Simulation summary

C30H36B2O4 in P-1 was studied in r2SCAN+rVV10, where its 2p orbital population per O atom (occupied states) equals 4.6 and its normalized first moment of the occupied O 2p projected density of states about the VBM equals -5.29 eV.